Simulation summary

The reaction C9H22NO3Si* → C9H20O3Si + NH2* at a full inhibitor layer of (3-aminopropyl)triethoxysilane (bound by APTES → SiC9H22NO3* + H*; 1.7 per nm²) on amorphous Si3N4 surface with 4.3 NH2 nm⁻² and 4.3 NH nm⁻² (lateral cell area: 1.16 nm²) was studied in transition-state theory on r²SCAN+rVV10 (remark: this method missed its lab check on layers' densities and losses; its edge-sharing tetrahedra may be unusually reactive; one patch of a glass that a learned potential made; the slab has a lower form), where its log10(net TOF / s⁻¹) at 150 °C, without competing reactions equals -20.4, its log10(net TOF / s⁻¹) at 250 °C, without competing reactions equals -14.1, its log10(net TOF / s⁻¹) at 350 °C, without competing reactions equals -9.8 and its log10(net TOF / s⁻¹) at 450 °C, without competing reactions equals -6.7. The reaction [C5H7O2]* + Ru(chd)(CO)3 → [C5H7O2]Ru(chd)(CO)2* + CO (Ru(chd)(CO)3 = tricarbonyl(1,3-cyclohexadiene)ruthenium) at a full inhibitor layer of acetylacetone (enol) (bound by Hacac → C5H7O2* + ½ H2; 2.7 per nm²), less one molecule per cell, on clean Cu(111) (surface cell area 1.48 nm², p = 10 Pa) was studied in transition-state theory on rev-vdW-DF2//r²SCAN+rVV10 (remark: not checked against measurements; from a constrained structure, not a true saddle; with estimated vibrations), where its log10(net TOF / s⁻¹) at 150 °C, without competing reactions equals -9.8, its log10(net TOF / s⁻¹) at 250 °C, without competing reactions equals -7.9 and its log10(net TOF / s⁻¹) at 350 °C, without competing reactions equals -6.6. Within transition-state theory on ωB97M-V//r²SCAN+rVV10, the reaction O-H* + Ru(EtCp)2 → O-Ru(EtCp)* + EtCpH (Ru(EtCp)2 = bis(ethylcyclopentadienyl)ruthenium) at a full inhibitor layer of benzoic acid (bound by PhCOOH + OH* → C7H5O2* + H2O; 3.4 per nm²), less one molecule per cell, on a-SiO2 with a surface OH coverage of 4.1 per nm² (surface cell area 1.45 nm², p = 10 Pa) (remark: not checked against measurements; one patch of a glass that a learned potential made; the slab has a lower form; with estimated vibrations) is found to have a log10(net TOF / s⁻¹) at 150 °C, without competing reactions of -35.9, a log10(net TOF / s⁻¹) at 250 °C, without competing reactions of -28.6 and a log10(net TOF / s⁻¹) at 350 °C, without competing reactions of -24.5. Within transition-state theory on optB88-vdW//r²SCAN+rVV10, the reaction SiH3(NiPr2) → SiH3* + NiPr2* (SiH3(NiPr2) = (diisopropylamino)silane) at a full inhibitor layer of butanethiol (bound by BuSH → C4H9S* + ½ H2; 6.1 per nm²), less one molecule per cell, on clean W(110) (surface cell area 1.48 nm², p = 10 Pa) (remark: not checked against measurements; from a constrained structure, not a true saddle; the final products' energy is unknown; the reference layer relaxed to a lower form; with estimated vibrations) is found to have a log10(net TOF / s⁻¹) at 150 °C, without competing reactions of -47.5, a log10(net TOF / s⁻¹) at 250 °C, without competing reactions of -38.7 and a log10(net TOF / s⁻¹) at 350 °C, without competing reactions of -32.8. The reaction MoCl5 → MoCl4* + Cl* at a full inhibitor layer of aniline (bound by aniline → aniline*; 1.3 per nm²), less one molecule per cell, on clean Ir(111) (surface cell area 1.59 nm², p = 10 Pa) was studied in transition-state theory on r²SCAN+rVV10 (remark: not checked against measurements; the product can fall back, so it assumes a further step that takes 1 s; with estimated vibrations), where its log10(net TOF / s⁻¹) at 250 °C, without competing reactions equals 0.2, its log10(net TOF / s⁻¹) at 400 °C, without competing reactions equals 0.3 and its log10(net TOF / s⁻¹) at 550 °C, without competing reactions equals 0.4. Within transition-state theory on HSE06-D3(BJ)//r²SCAN+rVV10, the reaction Si3H8 → SiH(SiH3)2* + H* (opening one of the surface's Si-Si bonds) on H-terminated Si(110) (one H per top-layer Si atom) (surface cell area 1.25 nm², p = 10 Pa) (remark: r2SCAN+rVV10 missed its lab check on sticking probabilities; the product can fall back, so it assumes a further step that takes 1 s; with estimated vibrations) is found to have a log10(net TOF / s⁻¹) at 150 °C, without competing reactions of -24.0, a log10(net TOF / s⁻¹) at 250 °C, without competing reactions of -19.4, a log10(net TOF / s⁻¹) at 350 °C, without competing reactions of -16.9 and a log10(net TOF / s⁻¹) at 450 °C, without competing reactions of -16.3. The reaction Ru(EtCp)* + H2 → RuH(EtCp)* + H* (with that H on an atom that held the fragment) on Cu2O(100) with 5.6 bridging OH per nm² (a model of copper's native oxide), carrying the product of O-H* + Ru(EtCp)(NC4H4) → O-Ru(EtCp)* + pyrrole (surface cell area 1.43 nm², p = 10 Pa) was studied in transition-state theory on HSE06-D3(BJ)//r²SCAN+rVV10 (remark: not checked against measurements; a lower path may exist; the precursor's own reaction is doubtful; the product can fall back, so it assumes a further step that takes 1 s; with estimated vibrations), where its log10(net TOF / s⁻¹) at 150 °C, without competing reactions equals -14.3, its log10(net TOF / s⁻¹) at 250 °C, without competing reactions equals -13.5, its log10(net TOF / s⁻¹) at 350 °C, without competing reactions equals -13.0 and its log10(net TOF / s⁻¹) at 450 °C, without competing reactions equals -12.6. Within transition-state theory on optB88-vdW//r²SCAN+rVV10, the reaction MoF6 → MoF4* + F* + F* at a full inhibitor layer of pyridine (bound by pyridine → C5H4N* + ½ H2; 4.6 per nm²) on clean Mo(110) (surface cell area 1.54 nm², p = 10 Pa) (remark: not checked against measurements; each molecule is taken to wait as the bound ion; from a constrained structure, not a true saddle; the adsorbed precursor is ionized, so this holds only at about one per cell; the inhibitors move aside, over an unknown barrier; the product can fall back, so it assumes a further step that takes 1 s; the top may be a constrained point on the way into the layer; with estimated vibrations) is found to have a log10(net TOF / s⁻¹) at 250 °C, without competing reactions of -4.5, a log10(net TOF / s⁻¹) at 400 °C, without competing reactions of -3.7 and a log10(net TOF / s⁻¹) at 550 °C, without competing reactions of -3.2. Within transition-state theory on r²SCAN+rVV10, the reaction Ru(dmbd)(CO)3 → Ru(dmbd)(CO)2* + CO (Ru(dmbd)(CO)3 = tricarbonyl(2,3-dimethylbutadiene)ruthenium) on a-Al2O3 (F coverage: 7.2 nm⁻²) (surface cell area 1.11 nm², p = 10 Pa) (remark: this method missed its lab check on sticking probabilities; one patch of a glass that a learned potential made; the slab has a lower form) is found to have a log10(net TOF / s⁻¹) at 150 °C, without competing reactions of -5.3, a log10(net TOF / s⁻¹) at 250 °C, without competing reactions of -4.4, a log10(net TOF / s⁻¹) at 350 °C, without competing reactions of -3.9 and a log10(net TOF / s⁻¹) at 450 °C, without competing reactions of -3.4. The reaction RuO4 → RuO3* + O* at a full inhibitor layer of butyltrihydroxysilane (bound by Si(nBu)(OH)3 → SiC4H11O3* + ½ H2; 5.6 per nm²) on clean TiN(100) (surface cell area 1.78 nm², p = 10 Pa) was studied in transition-state theory on optB88-vdW//r²SCAN+rVV10 (remark: not checked against measurements; from a constrained structure, not a true saddle; the final products' energy is unknown; with estimated vibrations), where its log10(net TOF / s⁻¹) at 150 °C, without competing reactions equals -37.6, its log10(net TOF / s⁻¹) at 250 °C, without competing reactions equals -30.5 and its log10(net TOF / s⁻¹) at 350 °C, without competing reactions equals -25.7. The reaction O-H* + HfCp(NMe2)3 → O-Hf(NMe2)3* + CpH (HfCp(NMe2)3 = (cyclopentadienyl)tris(dimethylamido)hafnium) on (0001)-oriented hexagonal La2O3 with a hydroxyl-terminated surface carrying 10.0 OH sites per nm² (surface cell area 1.20 nm², p = 10 Pa) was studied in transition-state theory on optB88-vdW//r²SCAN+rVV10 (remark: r2SCAN+rVV10 missed its lab check on sticking probabilities; a lower path may exist; includes a rearrangement of the surface; other bonds change too; the slab has a lower form; the surface has many forms, and lower ones may exist; with estimated vibrations), where its log10(net TOF / s⁻¹) at 150 °C, without competing reactions equals 2.2, its log10(net TOF / s⁻¹) at 250 °C, without competing reactions equals 0.7, its log10(net TOF / s⁻¹) at 350 °C, without competing reactions equals -0.3 and its log10(net TOF / s⁻¹) at 450 °C, without competing reactions equals -1.0. Within transition-state theory on optB88-vdW//r²SCAN+rVV10, the reaction O-H* + MoCl5 → O-MoCl4* + HCl at a full inhibitor layer of butanethiol (bound by BuSH + OH* → C4H9S* + H2O; 3.1 per nm²) on a-Ta2O5 with a surface OH coverage of 4.7 per nm² (surface cell area 1.27 nm², p = 10 Pa) (remark: not checked against measurements; from a constrained structure, not a true saddle; one patch of a glass that a learned potential made; other bonds change too; the reference layer relaxed to a lower form; the slab has a lower form; with estimated vibrations) is found to have a log10(net TOF / s⁻¹) at 250 °C, without competing reactions of 0.4. Within transition-state theory on r²SCAN+rVV10, the reaction Ru(EtCp)2 → C14H17Ru* + H* (by C-H scission; Ru(EtCp)2 = bis(ethylcyclopentadienyl)ruthenium) at a full inhibitor layer of (dimethylamino)trimethylsilane (bound by SiMe3(NMe2) → SiC5H14N* + ½ H2; 2.2 per nm²) on clean Ru(10-10) (surface cell area 0.92 nm², p = 10 Pa) (remark: not checked against measurements; assumes that the H is carried off; its electronic state is in doubt; r2SCAN+rVV10's magnetism here may be an artefact; with estimated vibrations) is found to have a log10(net TOF / s⁻¹) at 150 °C, without competing reactions of 4.2, a log10(net TOF / s⁻¹) at 250 °C, without competing reactions of 3.9 and a log10(net TOF / s⁻¹) at 350 °C, without competing reactions of 3.4. Within transition-state theory on r²SCAN+rVV10, the reaction Hf(NEtMe)4 → HfC12H32N4(H)* (in which the surface's O-H bond parts, with what it took from the surface in brackets; Hf(NEtMe)4 = tetrakis(ethylmethylamido)hafnium) at a full inhibitor layer of aniline (bound by aniline + OH* → C6H6N* + H2O; 4.2 per nm²) on a-HfO2 with a surface OH coverage of 6.7 per nm² (surface cell area 1.19 nm², p = 10 Pa) (remark: not checked against measurements; a product has no bond to the surface, and might desorb; a surface atom is drawn up, over an unknown barrier; an unconfirmed saddle; crowded by its periodic images; one patch of a glass that a learned potential made; the product can fall back, so it assumes a further step that takes 1 s; with estimated vibrations) is found to have a log10(net TOF / s⁻¹) at 150 °C, without competing reactions of -30.8, a log10(net TOF / s⁻¹) at 250 °C, without competing reactions of -28.4 and a log10(net TOF / s⁻¹) at 350 °C, without competing reactions of -26.8. Within transition-state theory on r²SCAN+rVV10, the reaction O-H* + MoO2Cl2 → O-MoO2Cl* + HCl at a full inhibitor layer of bis(dimethylamino)dimethylsilane (bound by SiMe2(NMe2)2 + H* → SiC4H12N* + C2H7N; 2.0 per nm²), less one molecule per cell, on native oxide of molybdenum, modeled as amorphous MoO3 with 4.1 OH per nm² (surface cell area 1.46 nm², p = 10 Pa) (remark: not checked against measurements; one patch of a glass that a learned potential made; with estimated vibrations) is found to have a log10(net TOF / s⁻¹) at 250 °C, without competing reactions of 2.4, a log10(net TOF / s⁻¹) at 400 °C, without competing reactions of 1.7 and a log10(net TOF / s⁻¹) at 550 °C, without competing reactions of 1.3. The reaction O-[C6H11]* + Ru(EtCp)2 → O-Ru(EtCp)* + [C6H11]EtCp* (Ru(EtCp)2 = bis(ethylcyclopentadienyl)ruthenium) at a full inhibitor layer of 3-hexyne (bound by hexyne + H* → C6H11*; 2.8 per nm²), less one molecule per cell, on wurtzite CoO(0001) with 5.7 bridging OH per nm² (a model of cobalt's native oxide) (1.40 nm² cell, gas at 10 Pa) was studied in transition-state theory on rev-vdW-DF2//r²SCAN+rVV10 (remark: not checked against measurements; a higher saddle may lie on the way; an unconfirmed saddle; the product can fall back, so it assumes a further step that takes 1 s; this method nearly closes the oxide's gap; with estimated vibrations), where its log10(net TOF / s⁻¹) at 150 °C, without competing reactions equals -29.7, its log10(net TOF / s⁻¹) at 250 °C, without competing reactions equals -26.4 and its log10(net TOF / s⁻¹) at 350 °C, without competing reactions equals -24.6. The reaction Ru(tmm)(CO)3 → Ru(tmm)(CO)2* + CO* (Ru(tmm)(CO)3 = tricarbonyl(trimethylenemethane)ruthenium) at a full inhibitor layer of butanethiol (bound by BuSH → C4H9S* + H*; 4.4 per nm²), less one molecule per cell, on clean (010) surface of orthorhombic NiSi (Pnma, b < a and b < c) (surface cell area 1.13 nm², p = 10 Pa) was studied in transition-state theory on rev-vdW-DF2//r²SCAN+rVV10 (remark: not checked against measurements; the product can fall back, so it assumes a further step that takes 1 s; the reference layer relaxed to a lower form; the slab has a lower form; with estimated vibrations), where its log10(net TOF / s⁻¹) at 150 °C, without competing reactions equals -28.8, its log10(net TOF / s⁻¹) at 250 °C, without competing reactions equals -23.9 and its log10(net TOF / s⁻¹) at 350 °C, without competing reactions equals -21.5. Within transition-state theory on optB88-vdW//r²SCAN+rVV10, the reaction Ru(dmpd)* + H2 → RuH* + Hdmpd on amorphous TiO2 with 4.1 OH per nm², carrying the product of O-H* + Ru(dmpd)2 → O-Ru(dmpd)* + Hdmpd (1.46 nm² cell, gas at 10 Pa) (remark: not checked against measurements; one patch of a glass that a learned potential made; the precursor's own reaction is doubtful; the product can fall back, so it assumes a further step that takes 1 s; with estimated vibrations) is found to have a log10(net TOF / s⁻¹) at 150 °C, without competing reactions of -8.8, a log10(net TOF / s⁻¹) at 250 °C, without competing reactions of -9.4, a log10(net TOF / s⁻¹) at 350 °C, without competing reactions of -9.8 and a log10(net TOF / s⁻¹) at 450 °C, without competing reactions of -10.0. Within transition-state theory on r²SCAN+rVV10, the reaction O-H* + Hf(NMe2)4 → O-Hf(NMe2)3* + HNMe2 (Hf(NMe2)4 = tetrakis(dimethylamido)hafnium) at a full inhibitor layer of aniline (bound by aniline + OH* → C6H6N* + H2O; 4.9 per nm²), less one molecule per cell, on hydroxylated (0001) face of hexagonal wurtzite ZnO with OH in bridging positions at 5.6 groups per nm² (surface cell area 1.44 nm², p = 10 Pa) (remark: not checked against measurements; from a constrained structure, not a true saddle; its electronic state is in doubt; the final products' energy is unknown; the polar slab has an unscreened field; with estimated vibrations) is found to have a log10(net TOF / s⁻¹) at 150 °C, without competing reactions of -44.5, a log10(net TOF / s⁻¹) at 250 °C, without competing reactions of -37.4 and a log10(net TOF / s⁻¹) at 350 °C, without competing reactions of -32.6. The reaction MoOCl4 → MoCl4* + O* on bare NiAl(110) (0.92 nm² cell, gas at 10 Pa) was studied in transition-state theory on optB88-vdW//r²SCAN+rVV10 (remark: r2SCAN+rVV10 missed its lab check on sticking probabilities; a higher saddle may lie on the way; the product can fall back, so it assumes a further step that takes 1 s), where its log10(net TOF / s⁻¹) at 150 °C, without competing reactions equals 1.9, its log10(net TOF / s⁻¹) at 250 °C, without competing reactions equals 1.4, its log10(net TOF / s⁻¹) at 350 °C, without competing reactions equals 1.1 and its log10(net TOF / s⁻¹) at 450 °C, without competing reactions equals 0.8. Within transition-state theory on HSE06-D3(BJ)//r²SCAN+rVV10, the reaction O-[C3H9Si]* + Hf(NMe2)4 → O-Hf(NMe2)3* + [C3H9Si]NMe2 (Hf(NMe2)4 = tetrakis(dimethylamido)hafnium) at a full inhibitor layer of (dimethylamino)trimethylsilane (bound by SiMe3(NMe2) + H* → SiC3H9* + C2H7N; 3.3 per nm²) on Si0.5Ge0.5(100) with OH on each dimer's Si and H on its Ge, on alternate sides of the row (surface cell area 1.22 nm², p = 10 Pa) (remark: not checked against measurements; from a constrained structure, not a true saddle; one random arrangement of the alloy; the final products' energy is unknown; with estimated vibrations) is found to have a log10(net TOF / s⁻¹) at 150 °C, without competing reactions of -40.5, a log10(net TOF / s⁻¹) at 250 °C, without competing reactions of -34.0 and a log10(net TOF / s⁻¹) at 350 °C, without competing reactions of -29.6. The reaction [C5H7O2]* + Zr(NMe2)4 → NMe2* + [C5H7O2]Zr(NMe2)3* (Zr(NMe2)4 = tetrakis(dimethylamido)zirconium) at a full inhibitor layer of acetylacetone (enol) (bound by Hacac + OH* → C5H7O2* + H2O; 3.0 per nm²) on hydroxylated monoclinic ZrO2(-111), with 4.5 bridging OH per nm² (1.33 nm² cell, gas at 10 Pa) was studied in transition-state theory on HSE06-D3(BJ)//r²SCAN+rVV10 (remark: not checked against measurements; a higher saddle may lie on the way; an unconfirmed saddle; other bonds change too; the product can fall back, so it assumes a further step that takes 1 s; with estimated vibrations), where its log10(net TOF / s⁻¹) at 150 °C, without competing reactions equals -42.9, its log10(net TOF / s⁻¹) at 250 °C, without competing reactions equals -38.7 and its log10(net TOF / s⁻¹) at 350 °C, without competing reactions equals -35.9.